La3MnN5 in I4/mcm was studied in DFT-r2SCAN, where its volume equals 15 Å3/atom.
Within r2SCAN+U, Lu2VO5 in C2/m is found to have a net magnetic moment μ of 0.0 μ_B/atom.
Ba4MnFeHfTaO11F in P42/mmc was studied in DFT-r2SCAN, where its maximum on-site magnetic moment equals 3.84 Bohr magnetons, its magnetisation μ_0M equals 0.00 T and its E(lowest non-FM order) − E(FM) equals -48.9 meV per magnetic atom.
Within DFT-r2SCAN, CuGaMoO₅ in C2/m, no. 12 is found to have a volumetric mass density of 4.73 g cm⁻³, a signed distance to the hull of all other phases (positive above) of 62 meV per atom and a cohesive energy E_c of 5.05 eV per atom.
CoGa₂ in Fm3̄m, no. 225 was studied in DFT (LDA), where its net magnetic moment μ equals 0.0 μ_B/atom.
Co6GaGe in Fm-3m was studied in DFT-r2SCAN, where its calculated band gap equals 0.0 eV.
Within vdW-DF-cx, KSbTeSe in P2₁/c, no. 14 is found to have a volumetric mass density of 4.62 g cm⁻³ and a signed distance to the hull of all other phases (positive above) of 38 meV per atom.
BeCdSn2As4 in I-42m was studied in DFT-HSE06, where its calculated minimum direct band gap equals 0.67 eV.
Within r2SCANh, CoFeO₃ in R3c, no. 161 is found to have a maximum on-site magnetic moment of 3.87 Bohr magnetons, a magnetisation μ_0M of 0.00 T and an E(lowest non-FM order) − E(FM) of -152 meV per magnetic atom.
Within r2SCAN+U+rVV10, Fe₁₄O₂₁·3H₂O in C2, no. 5 is found to have a volumetric mass density of 4.74 g cm⁻³.
Within DFT-r2SCAN, TiNbSn₂ in P6₃/mmc, no. 194 is found to have a volume of 20 Å3/atom.
MnCuBi in P4/nmm, no. 129 was studied in DFT-r2SCAN, where its volumetric mass density equals 9.27 g cm⁻³, its signed distance to the hull of all other phases (positive above) equals 161 meV per atom, its cohesive energy E_c equals 3.03 eV per atom and its density of states at the Fermi level equals 0.31 per eV per atom.
K₂Mg₃O₄ in Ibam, no. 72 was studied in r2SCAN+U, where its volumetric mass density equals 2.59 g cm⁻³.
La₂VTe₅ in P4/mmm, no. 123 was studied in r2SCAN+rVV10, where its maximum on-site magnetic moment equals 2.63 Bohr magnetons, its magnetisation μ_0M equals 0.00 T, its unsigned degree of spin polarisation at E_F equals 0.00 % and its E(lowest non-FM order) − E(FM) equals -16 meV per magnetic atom.
ZrMoGa₃ in C2, no. 5 was studied in DFT-r2SCAN, where its volumetric mass density equals 8.10 g cm⁻³, its signed distance to the hull of all other phases (positive above) equals 101 meV per atom, its cohesive energy E_c equals 4.33 eV per atom and its density of states at the Fermi level equals 0.44 per eV per atom.
BaTiP₂ in Pnma, no. 62 was studied in DFT-r2SCAN, where its net magnetic moment μ equals 0.0 μ_B/atom.
Within r2SCAN+rVV10, La2Th3 in I4/mmm is found to have a bulk modulus of 40 GPa.
Fe₃Pd₅ in Cmmm, no. 65 was studied in r2SCAN with spin-orbit coupling, self-consistent, where its K (self-consistent r2SCAN+SOC) equals 0.18 MJ/m³ and its magnetocrystalline anisotropy energy per magnetic site in r2SCAN with self-consistent spin-orbit coupling equals 0.042 meV.
LiGaS₂ (lithium thiogallate) in Pna2₁, no. 33 was studied in r2SCANh, where its heat of formation equals -1.2 eV per atom.
Within G0W0 from r2SCAN, Rb₃LuNb₂O₈ in P3̄m1, no. 164 is found to have a calculated minimum direct gap minus fundamental gap from G0W0, excluding exciton binding of 0.10 eV.
Within DFT-r2SCAN, FeAsTe in Pbca, no. 61 is found to have a heat of formation of -0.1 eV per atom.
AlSiAsTe in F4̄3m, no. 216 was studied in DFT-HSE06, where its net magnetic moment μ equals 0.0 μ_B/atom.
Co₂NiCu₃As₃ in P2₁/m, no. 11 was studied in r2SCAN+rVV10 (remark: the magnetic order is undecided), where its maximum on-site magnetic moment equals 0.69 Bohr magnetons, its magnetisation μ_0M equals 0.07 T, its unsigned degree of spin polarisation at E_F equals 17 % and its E(lowest non-FM order) − E(FM) equals 0.0 meV per magnetic atom.
Within DFT-r2SCAN, Li₂Si₃S in R3m, no. 160 is found to have a volumetric mass density of 2.02 g cm⁻³, a signed distance to the hull of all other phases (positive above) of 140 meV per atom and a cohesive energy E_c of 3.97 eV per atom.
Na2Ti3N4 in P-3m1 was studied in DFT-r2SCAN, where its volume equals 12 Å3/atom.
Within DFT-r2SCAN, Cr₂Si in Immm, no. 71 is found to have a maximum on-site magnetic moment of 1.91 Bohr magnetons, a magnetisation μ_0M of 0.65 T and an unsigned degree of spin polarisation at E_F of 95 %.
Within DFT-r2SCAN, PmScSiO₅ in P2₁/c, no. 14 (remark: 4f moments left out) is found to have a net magnetic moment μ of 0.0 μ_B/atom.
Within r2SCAN+rVV10, Cs₈AuTl₃In₅Ga₃ in R3c, no. 161 is found to have a volumetric mass density of 5.42 g cm⁻³, a signed distance to the hull of all other phases (positive above) of 21 meV per atom and a cohesive energy E_c of 2.24 eV per atom.
K₂Pt in P6₃/mmc, no. 194 was studied in r2SCAN+rVV10, where its calculated band gap equals 1.5 eV.
Within DFT-r2SCAN, the (221) surface of Rh2CoIn in Fm-3m is found to have a workfunction of 4.4 eV.
Within DFT-r2SCAN, Zr₂CoN in Cmcm, no. 63 is found to have a shear modulus of elasticity of 45 GPa and a modulus of elasticity in tension of 124 GPa.
Within r2SCAN+rVV10, Th₄AuAs₃ in I4/mmm, no. 139 is found to have a bulk modulus of 106 GPa.